Crystal, System, Method, Remark, Result
Zr at the coincidence boundary between Cu (111) and hexagonal wurtzite AlN (0001) terminated by Al, "solute coverage 1 atom per 0.72 nm², 13:9 coincidence cell, 13.9° rotation, AlN strained -2.2% and -2.2%", r²SCAN, "not checked against measurements; an idealized interface, with no sites tried inside the AlN; the conductor would break within itself first; includes a transfer of charge that parted faces wouldn't have", "solute free-surface segregation energy, AlN fracture surface vs bulk Cu substitutional site (negative if favourable) 1.03 eV"
Sn at the coincidence interface of Cu(001) with TiN(001), "one solute atom per 0.83 nm², matched at 13:9 surface cells, rotated by 33.7°, TiN strained by 1.5% and 1.5%", r²SCAN, "not checked against measurements; an idealized interface, with no sites tried inside the TiN", "solute free-surface segregation energy, TiN fracture surface vs bulk Cu substitutional site (negative if favourable) 0.00 eV"
fcc Cu symmetric tilt Σ5 (210)/[001] GB with Re solute, one segregated atom for every 0.86 nm² of boundary, r²SCAN, not checked against measurements, "surface segregation energy from a substitutional site in bulk Cu, solute left at its as-cleaved site (negative if bound) 1.21 eV"